DFT results

## atomic O adsorbed on Rh(211) precovered with 1.7 hfac per nm², 1.78 nm² cell, hfac: hexafluoroacetylacetonate
rev-vdW-DF2 results
remark: the search may have missed a lower arrangement of the layer
net Bader charge on the adsorbate: -0.69 e
work function change on adsorption: 0.09 eV
highest harmonic wavenumber of the adsorbate: 547 cm-1

## hydrogenated amorphous silicon carbide (SiC:H) with 42% H (modelled as Si40C44H60), reaction Si-H + HCl → Si-Cl + H2 of one molecule with one Si-H bond, at one 1.49 Å bond picked for a low transition state, with the attacked Si bonded to 1 H and 3 C, and the leaving H to 1 Si, in the product
r²SCAN+rVV10 results
remark: the glass is a bond-switching model
Bader charge of the attacked Si: 2.79 e
Bader charge of the molecule's Cl: -0.79 e

## the gas-phase dissociative ionization e⁻ + ZnEt(OiPr) → ZnEt⁺ + OiPr + 2 e⁻
B2GP-PLYP-D3(BJ)//ωB97X-D3(BJ) results
remark: not checked against measurements
thermochemical threshold energy at 0 K: 10.74 eV

## a-InGaZnO4 (low density, 4.75 g/cc), In atom (neighbours O at 2.08, 2.15, 2.18, 2.27 and 2.34 Å; H at 1.88 Å; nearest metal Ga at 2.97 Å; 1.88 Å from the defect) at interstitial H (charge -1; as H on metal; nearest metals In at 1.9 Å, In at 2.1 Å, In at 2.8 Å, In at 2.8 Å and Zn at 2.9 Å)
LAK ΔSCF on r²SCAN geometries results
remark: not checked against measurements; a learned potential made the glass; the structure isn't a minimum in HSE06; usually not the lowest form at this charge; without the cell's charged background, about 0.2 eV higher per unit of positive charge
core-level In 3d binding-energy shift (relative to its element's mean in the defect-free film): 0.05 eV

## intermediate in the aqueous cleavage of the Si-C bond of Si(OH)2F-CH2SiH3 (a cluster model of SiC or SiCO) by HF2⁻, 3 further explicit waters, etchant at 1 mol/L, associative path; at this point: adduct
ωB97M-V/SMD//B3LYP-D4 results
Si-C Wiberg bond order (bond to the leaving group): 0.74
intrinsic atomic orbital charge on the central Si: 1.88 e
intrinsic atomic orbital charge on the leaving C: -1.13 e

## gaseous MoCl3(NCMe)2, name: bis(acetonitrile)trichloromolybdenum
ωB97M-V//ωB97X-D3(BJ) results
remark: not checked against measurements
vertical ionization energy: 6.67 eV
adiabatic ionization energy: 6.12 eV
vertical electron affinity: 0.71 eV
adiabatic electron affinity (the anion is in loosely held pieces): 1.79 eV
anion vertical detachment energy (the anion is in loosely held pieces): 3.08 eV

## anion dissociation (TaH2Cl2⁻ → TaHCl2 + H⁻, gas phase)
ωB97M-V//ωB97X-D3(BJ) results
remark: not checked against measurements
dissociation energy at 0 K: 3.68 eV

## attack of OH⁻ on Si(OH)3-CH2Si(OH)3 (a cluster representing SiC or SiCO) with Si–C cleavage in water, 3 additional explicit water molecules, 1 M etchant, associative mechanism
ωB97M-V/SMD//B3LYP-D4 results
remark: this method missed its lab check
electronic energy of the reactant complex relative to the separated reactants: -97.2 kJ/mol
electronic energy of the first transition state relative to the separated reactants (Si-O forms and H transfer): -46.9 kJ/mol
electronic energy of the intermediate relative to the separated reactants (adduct): -73.7 kJ/mol
electronic energy of the second transition state relative to the separated reactants (Si-C breaks and H transfer): 2.8 kJ/mol
electronic energy of the product complex relative to the separated reactants: -193.4 kJ/mol

## Si dangling bond back-bonded to two Si and one O near the HfSiO4/Si(001) interface, 0.7 Å into the Si from interface 1, the upper (001) face of Si against HfSiO4, total charge 0, reaction: Si• + H2 → Si-H + H
r2SCAN results
remark: one path at one site in one model; the released atom ends up bonded, not free; the products have a lower arrangement; the same calculation in HSE06 missed its lab check
reverse barrier: 0.74 eV
reaction energy (final less initial state): -0.10 eV

## the reaction cyclo[CH2CH2CH2CH2CH2]* → cyclo[CH2CH2CH2CH2CH]* + H* on Ru/Si-terminated CsCl-type RuSi(110)
rev-vdW-DF2 results
remark: this method missed its lab check
activation barrier from the adsorbed reactant: 1.04 eV
energy of the transition state relative to the gas-phase reactant: 0.48 eV

## gaseous PbCl2⁻, doublet, anion of: lead dichloride
ωB97X-D3(BJ) results
Pb-Cl distance (center to ligand): 2.582 Å
Cl-Pb-Cl angle: 100 degrees

## gas-phase reaction ZnHMe → Zn + CH4
r²SCAN-D4//PBE0-D3(BJ) results
remark: not checked against measurements
reaction enthalpy at 298 K: -20.0 kJ/mol